{"compound": "polar orthorhombic (Pca21) ZrO2 with Ga on 6.25% of the cation sites and compensating vacancies on 1.56% of the O sites", "system": "film orientation (001), -3% biaxial strain, Zr30Ga2O63 simulation cell, one quasi-random structure", "method": "LDA", "remark": "not checked against measurements", "average low-frequency dielectric constant at constant strain": 26.6, "static dielectric constant perpendicular to the film plane at constant strain": 35.1, "⟨ε∞⟩": 5.45, "long-axis (a) static dielectric constant, strain-clamped": 19.8, "b-axis static k value at fixed strain": 24.8, "εcc(0) at fixed strain, c being the polar axis": 35.1}
{"compound": "perovskite-phase SrTiO3 with Ca occupying 4 of the Sr sites in 8 formula units", "system": "one quasi-random cell, (110) film at -2% biaxial strain, space group Pm, pseudocubic axes a ≤ b, single domain at 0 K and fixed strain", "method": "LDA", "remark": "the same calculation in r2SCAN+rVV10 missed its lab check; the perovskite cell's tilts and polarity may come from its cation order; for one orientation of the dopants; the cell is polar, so this may be a frozen ferroelectric's response; omits the quantum motion that keeps real SrTiO3 non-polar", "Tr(ε_static)/3": 91.8, "static dielectric constant εs normal to the film plane": 110, "zero-frequency relative permittivity along a": 156, "static dielectric tensor component εbb": 50.2, "static relative permittivity along the c axis": 68.9}
{"compound": "Sr-doped monoclinic HfO2 (P21/c) with Sr on 6.25% of cation sites and charge-compensating vacancies on 3.12% of O sites", "system": "unstressed, disorder represented by a single Hf30Sr2O62 quasirandom cell", "method": "LDA", "average low-frequency dielectric constant at constant strain": 18.4, "smallest principal value of εr^S (static)": 15.0, "intermediate principal component of the static permittivity tensor (clamped)": 18.7, "largest eigenvalue of the static dielectric tensor at fixed strain": 21.6}
{"compound": "monoclinic (P21/c) ZrO2 with Al on 12.5% of the cation sites and Ta on 12.5% of the cation sites", "system": "stress-free, one quasi-random Zr24Al4Ta4O64 cell", "method": "LDA", "average low-frequency dielectric constant at constant strain": 19.9, "smallest principal value of εr^S (static)": 16.5, "intermediate principal component of the static permittivity tensor (clamped)": 20.8, "largest eigenvalue of the static dielectric tensor at fixed strain": 22.3}
{"compound": "tetragonal (P42/nmc) ZrO2 with Al on 12.5% of the cation sites and compensating vacancies on 3.12% of the O sites", "system": "stress-free, one quasi-random Zr28Al4O62 cell", "method": "r2SCAN+rVV10", "remark": "this method missed its lab check; the tetragonal cell is distorted, and is tetragonal only on average", "average low-frequency dielectric constant at constant strain": 26.5, "smallest principal value of εr^S (static)": 22.1, "intermediate principal component of the static permittivity tensor (clamped)": 27.5, "largest eigenvalue of the static dielectric tensor at fixed strain": 30.0}
{"compound": "polar orthorhombic (Pca21) Hf0.5Zr0.5O2 with Sc on 12.5% of the cation sites and compensating vacancies on 3.12% of the O sites", "system": "film orientation (001), -2% biaxial strain, Hf14Zr14Sc4O62 simulation cell, one quasi-random structure", "method": "r2SCAN", "remark": "not checked against measurements; the polar phase is strongly distorted", "average low-frequency dielectric constant at constant strain": 28.0, "static dielectric constant perpendicular to the film plane at constant strain": 38.8, "⟨ε∞⟩": 4.81, "long-axis (a) static dielectric constant, strain-clamped": 20.8, "b-axis static k value at fixed strain": 24.4, "εcc(0) at fixed strain, c being the polar axis": 38.8}
{"compound": "polar orthorhombic (Pca21) ZrO2 with Pr on 6.25% of the cation sites and compensating vacancies on 1.56% of the O sites", "system": "unstressed, disorder represented by a single Zr30Pr2O63 quasirandom cell", "method": "LDA", "average low-frequency dielectric constant at constant strain": 25.6, "long-axis (a) static dielectric constant, strain-clamped": 21.6, "b-axis static k value at fixed strain": 26.9, "εcc(0) at fixed strain, c being the polar axis": 28.2}
{"compound": "perovskite-phase SrTiO3 with Ba occupying 3 of the Sr sites in 8 formula units", "system": "one quasi-random cell, stress-free, space group Cm, pseudocubic axes a ≤ b ≤ c, single domain at 0 K and fixed strain", "method": "LDA", "remark": "the same calculation in r2SCAN+rVV10 missed its lab check; functionals disagree over twofold along one direction; the cell is polar, so this may be a frozen ferroelectric's response; omits the quantum motion that keeps real SrTiO3 non-polar", "Tr(ε_static)/3": 308, "zero-frequency relative permittivity along a": 351, "static dielectric tensor component εbb": 286, "static relative permittivity along the c axis": 286}
{"compound": "polar orthorhombic (Pca21) HfO2 with Ti on 3.12% of the cation sites", "system": "stress-free, one quasi-random Hf31TiO64 cell", "method": "LDA", "average low-frequency dielectric constant at constant strain": 22.0, "long-axis (a) static dielectric constant, strain-clamped": 19.8, "b-axis static k value at fixed strain": 24.5, "εcc(0) at fixed strain, c being the polar axis": 21.6}
{"compound": "superlattice built from repeated rutile TiO2/SiO2 (001) bilayers", "system": "alternating 5 and 1 cation planes, relaxed to zero stress, space group C2/m, ideal rutile axes with a ≤ b, single-domain response at constant strain and 0 K", "method": "PBEsol", "remark": "the same calculation in r2SCAN+rVV10 missed its lab check; undoped rutile TiO2 comes out much too soft", "Tr(ε_static)/3": 103, "out-of-plane static relative permittivity": 144, "zero-frequency relative permittivity along a": 82.1, "static dielectric tensor component εbb": 82.1, "static relative permittivity along the c axis": 144}
{"compound": "polar orthorhombic (Pca21) HfO2 with Mg on 3.12% of the cation sites and compensating vacancies on 1.56% of the O sites", "system": "film orientation (001), 0% biaxial strain, Hf31MgO63 simulation cell, one quasi-random structure", "method": "LDA", "remark": "not checked against measurements", "average low-frequency dielectric constant at constant strain": 20.9, "static dielectric constant perpendicular to the film plane at constant strain": 21.3, "⟨ε∞⟩": 5.08, "long-axis (a) static dielectric constant, strain-clamped": 18.7, "b-axis static k value at fixed strain": 22.7, "εcc(0) at fixed strain, c being the polar axis": 21.3}
{"compound": "anatase TiO2 with 2 La for Ti and 2 interstitial H in 8 formula units", "system": "lowest arrangement found, stress-free, space group P-1, the ideal anatase cell's axes a ≤ b, single domain at 0 K and fixed strain", "method": "PBEsol", "remark": "the same calculation in r2SCAN+rVV10 missed its lab check; the anatase cell is partly reconstructed", "Tr(ε_static)/3": 23.6, "zero-frequency relative permittivity along a": 26.9, "static dielectric tensor component εbb": 26.9, "static relative permittivity along the c axis": 17.0}
{"compound": "tetragonal (P42/nmc) HfO2 with Ce on 6.25% of the cation sites", "system": "clamped to the polar phase's (111) plane at -3% biaxial strain, in its own lowest orientation, one quasi-random Hf30Ce2O64 cell", "method": "PBEsol", "remark": "the same calculation in r2SCAN+rVV10 missed its lab check; the tetragonal cell is distorted, and is tetragonal only on average", "average low-frequency dielectric constant at constant strain": 21.0, "static relative permittivity perpendicular to the film plane, strain held fixed, 4-fold axis inclined about 55° to the normal": 17.4, "smallest principal value of εr^S (static)": 16.8, "intermediate principal component of the static permittivity tensor (clamped)": 19.8, "largest eigenvalue of the static dielectric tensor at fixed strain": 26.6}
{"compound": "Ca-doped monoclinic ZrO2 (P21/c) with Ca on 9.38% of cation sites and charge-compensating vacancies on 4.69% of O sites", "system": "unstressed, disorder represented by a single Zr29Ca3O61 quasirandom cell", "method": "PBEsol", "average low-frequency dielectric constant at constant strain": 19.9, "smallest principal value of εr^S (static)": 17.4, "intermediate principal component of the static permittivity tensor (clamped)": 20.4, "largest eigenvalue of the static dielectric tensor at fixed strain": 21.8}
{"compound": "polar orthorhombic (Pca21) Hf0.5Zr0.5O2 with Gd on 6.25% of the cation sites and compensating vacancies on 1.56% of the O sites", "system": "film orientation (001), +2% biaxial strain, Hf15Zr15Gd2O63 simulation cell, one quasi-random structure", "method": "LDA", "remark": "not checked against measurements", "average low-frequency dielectric constant at constant strain": 24.9, "static dielectric constant perpendicular to the film plane at constant strain": 25.6, "⟨ε∞⟩": 5.26, "long-axis (a) static dielectric constant, strain-clamped": 21.5, "b-axis static k value at fixed strain": 27.7, "εcc(0) at fixed strain, c being the polar axis": 25.6}
{"compound": "perovskite SrTiO3 with 1 La for Sr and 1 Al for Ti in 4 formula units", "system": "lowest arrangement found, (001) film at +3% biaxial strain, space group P1, pseudocubic axes a ≤ b, single domain at 0 K and fixed strain", "method": "r2SCAN+rVV10 with PBEsol's Born charges and ε∞", "remark": "this method missed its lab check; for one orientation of the dopants; the cell is polar, so this may be a frozen ferroelectric's response; omits the quantum motion that keeps real SrTiO3 non-polar", "Tr(ε_static)/3": 72.5, "static dielectric constant εs normal to the film plane": 44.4, "zero-frequency relative permittivity along a": 85.9, "static dielectric tensor component εbb": 87.2, "static relative permittivity along the c axis": 44.4}
{"compound": "monoclinic (P21/c) ZrO2 with S on 3.12% of the anion sites", "system": "Zr32O62S2 supercell, cell shape and volume relaxed to zero stress", "method": "PBEsol", "average low-frequency dielectric constant at constant strain": 22.1, "smallest principal value of εr^S (static)": 18.0, "intermediate principal component of the static permittivity tensor (clamped)": 23.0, "largest eigenvalue of the static dielectric tensor at fixed strain": 25.3}
{"compound": "anatase TiO2:Gd (2 Gd replacing Ti, 1 O vacancy, 8-formula-unit cell)", "system": "most stable ordering identified (P1), optimized at zero stress, undistorted anatase axes labeled so that a ≤ b, single-domain state at 0 K and fixed strain", "method": "r2SCAN+rVV10 with PBEsol's Born charges and ε∞", "remark": "this method missed its lab check; the anatase cell is probably only metastable; the anatase cell is partly reconstructed", "Tr(ε_static)/3": 25.3, "zero-frequency relative permittivity along a": 28.8, "static dielectric tensor component εbb": 21.6, "static relative permittivity along the c axis": 25.4}
{"compound": "perovskite SrTiO3 with 2 In for Ti and 1 O vacancy in 4 formula units", "system": "lowest arrangement found, stress-free, space group Cm, pseudocubic axes a ≤ b ≤ c, single domain at 0 K and fixed strain", "method": "r2SCAN+rVV10 with PBEsol's Born charges and ε∞", "remark": "this method missed its lab check; omits the quantum motion that keeps real SrTiO3 non-polar", "Tr(ε_static)/3": 21.6, "zero-frequency relative permittivity along a": 26.1, "static dielectric tensor component εbb": 23.0, "static relative permittivity along the c axis": 15.8}
{"compound": "t-Hf0.5Zr0.5O2:La (P42/nmc) with 6.25% La on the cation sublattice and 1.56% charge-compensating V_O on the O sublattice", "system": "polar-phase (111) in-plane lattice, ε∥ = -1%, this phase in its lowest-energy epitaxial orientation, single quasirandom Hf15Zr15La2O63 supercell", "method": "LDA", "remark": "the same calculation in r2SCAN+rVV10 missed its lab check; the tetragonal cell is distorted, and is tetragonal only on average", "average low-frequency dielectric constant at constant strain": 36.6, "static relative permittivity perpendicular to the film plane, strain held fixed, 4-fold axis inclined about 55° to the normal": 42.9, "smallest principal value of εr^S (static)": 24.6, "intermediate principal component of the static permittivity tensor (clamped)": 36.6, "largest eigenvalue of the static dielectric tensor at fixed strain": 48.5}
{"compound": "12.5 cat.% Y-doped tetragonal (P42/nmc) HfO2 with charge-compensating vacancies on 3.12% of the oxygen sites and the dopants filling consecutive cation planes perpendicular to the c axis of the polar phase", "system": "Hf28Y4O62 supercell, cell shape and volume relaxed to zero stress", "method": "HSE06", "remark": "the same calculation in r2SCAN+rVV10 missed its lab check; the tetragonal cell is distorted, and is tetragonal only on average", "average low-frequency dielectric constant at constant strain": 27.7, "smallest principal value of εr^S (static)": 22.9, "intermediate principal component of the static permittivity tensor (clamped)": 29.8, "largest eigenvalue of the static dielectric tensor at fixed strain": 30.3}
{"compound": "t-HfO2:Ca (P42/nmc) with 3.12% Ca on the cation sublattice and 1.56% charge-compensating V_O on the O sublattice", "system": "polar-phase (111) in-plane lattice, ε∥ = +2%, this phase in its lowest-energy epitaxial orientation, single quasirandom Hf31CaO63 supercell", "method": "r2SCAN", "remark": "the same calculation in r2SCAN+rVV10 missed its lab check; the tetragonal cell is distorted, and is tetragonal only on average; linear only in small fields", "average low-frequency dielectric constant at constant strain": 30.6, "static relative permittivity perpendicular to the film plane, strain held fixed, 4-fold axis inclined about 55° to the normal": 26.2, "smallest principal value of εr^S (static)": 20.4, "intermediate principal component of the static permittivity tensor (clamped)": 31.8, "largest eigenvalue of the static dielectric tensor at fixed strain": 39.6}
{"compound": "monoclinic (P21/c) Hf0.5Zr0.5O2 with Sc on 6.25% of the cation sites, compensating vacancies on 1.56% of the O sites and uncompensated vacancies on 3.12% of the O sites", "system": "stress-free, one quasi-random Hf15Zr15Sc2O61 cell", "method": "LDA", "remark": "not checked against measurements", "average low-frequency dielectric constant at constant strain": 18.4, "⟨ε∞⟩": 5.52, "smallest principal value of εr^S (static)": 15.3, "intermediate principal component of the static permittivity tensor (clamped)": 19.1, "largest eigenvalue of the static dielectric tensor at fixed strain": 20.7}
{"compound": "monoclinic (P21/c) ZrO2 with Sc on 6.25% of the cation sites and V on 6.25% of the cation sites", "system": "stress-free, one quasi-random Zr28Sc2V2O64 cell", "method": "r2SCAN+rVV10", "average low-frequency dielectric constant at constant strain": 21.7, "smallest principal value of εr^S (static)": 16.6, "intermediate principal component of the static permittivity tensor (clamped)": 23.5, "largest eigenvalue of the static dielectric tensor at fixed strain": 25.0}
{"compound": "ZrO2 with the monoclinic P21/c structure and 9.38% cationic substitution by Ce", "system": "unstressed, disorder represented by a single Zr29Ce3O64 quasirandom cell", "method": "r2SCAN+rVV10", "average low-frequency dielectric constant at constant strain": 21.1, "smallest principal value of εr^S (static)": 17.6, "intermediate principal component of the static permittivity tensor (clamped)": 22.0, "largest eigenvalue of the static dielectric tensor at fixed strain": 23.7}
{"compound": "perovskite-phase SrHfO3 with Mg occupying 1 of the Sr sites in 8 formula units", "system": "stress-free, space group Pm, pseudocubic axes a ≤ b ≤ c, single domain at 0 K and fixed strain", "method": "LDA", "remark": "the same calculation in r2SCAN+rVV10 missed its lab check", "Tr(ε_static)/3": 25.5, "zero-frequency relative permittivity along a": 25.5, "static dielectric tensor component εbb": 25.8, "static relative permittivity along the c axis": 25.2}
{"compound": "Ga-doped monoclinic HfO2 (P21/c) with Ga on 18.8% of cation sites and charge-compensating vacancies on 4.69% of O sites", "system": "unstressed, disorder represented by a single Hf26Ga6O61 quasirandom cell", "method": "LDA", "average low-frequency dielectric constant at constant strain": 16.8, "smallest principal value of εr^S (static)": 15.1, "intermediate principal component of the static permittivity tensor (clamped)": 17.1, "largest eigenvalue of the static dielectric tensor at fixed strain": 18.1}
{"compound": "Gd-doped monoclinic HfO2 (P21/c) with Gd on 6.25% of cation sites and charge-compensating vacancies on 1.56% of O sites", "system": "polar-phase (001) in-plane lattice, ε∥ = -2%, this phase in its lowest-energy epitaxial orientation, single quasirandom Hf30Gd2O63 supercell", "method": "LDA", "remark": "not checked against measurements", "average low-frequency dielectric constant at constant strain": 16.5, "static relative permittivity perpendicular to the film plane, strain held fixed, long axis along the normal and twofold axis lying in the plane": 14.4, "⟨ε∞⟩": 4.96, "smallest principal value of εr^S (static)": 14.1, "intermediate principal component of the static permittivity tensor (clamped)": 17.3, "largest eigenvalue of the static dielectric tensor at fixed strain": 18.2}
{"compound": "tetragonal (P42/nmc) Hf0.5Zr0.5O2 with Be on 3.12% of the cation sites and compensating vacancies on 1.56% of the O sites", "system": "clamped to the polar phase's (111) plane at +2% biaxial strain, in its own lowest orientation, one quasi-random Zr16Hf15BeO63 cell", "method": "r2SCAN+rVV10", "remark": "this method missed its lab check; the tetragonal cell is distorted, and is tetragonal only on average", "average low-frequency dielectric constant at constant strain": 28.0, "static relative permittivity perpendicular to the film plane, strain held fixed, 4-fold axis inclined about 55° to the normal": 24.9, "smallest principal value of εr^S (static)": 21.2, "intermediate principal component of the static permittivity tensor (clamped)": 28.3, "largest eigenvalue of the static dielectric tensor at fixed strain": 34.6}
{"compound": "polar orthorhombic (space group No. 29) ZrO2 co-substituted with Gd (12.5% of cation sites) and Ti (6.25% of cation sites) plus compensating O-site vacancies (3.12% of O sites)", "system": "unstressed, disorder represented by a single Zr26Gd4Ti2O62 quasirandom cell", "method": "PBEsol", "remark": "the polar phase is strongly distorted", "average low-frequency dielectric constant at constant strain": 28.5, "long-axis (a) static dielectric constant, strain-clamped": 23.8, "b-axis static k value at fixed strain": 29.9, "εcc(0) at fixed strain, c being the polar axis": 31.6}
{"compound": "Pb/F co-substituted anatase TiO2 with 1 Pb on the Ti sublattice and 2 F on the O sublattice per 8 f.u.", "system": "lowest-energy configuration found, relaxed to zero stress, space group P-42m, parent anatase axes with a ≤ b, single domain at 0 K and constant strain", "method": "PBEsol", "remark": "the same calculation in r2SCAN+rVV10 missed its lab check", "Tr(ε_static)/3": 43.3, "zero-frequency relative permittivity along a": 51.4, "static dielectric tensor component εbb": 51.4, "static relative permittivity along the c axis": 27.0}
{"compound": "tetragonal P42/nmc phase of HfO2 with Y on 6.25% of the cation sublattice, 1.56% of O sites vacant for charge compensation and a further 3.12% vacant without compensation", "system": "unstressed, disorder represented by a single Hf30Y2O61 quasirandom cell", "method": "HSE06", "remark": "the same calculation in r2SCAN+rVV10 missed its lab check; the tetragonal cell is distorted, and is tetragonal only on average; the cell is held, and may deform if free; functionals disagree widely", "average low-frequency dielectric constant at constant strain": 44.2, "smallest principal value of εr^S (static)": 20.4, "intermediate principal component of the static permittivity tensor (clamped)": 41.9, "largest eigenvalue of the static dielectric tensor at fixed strain": 70.3}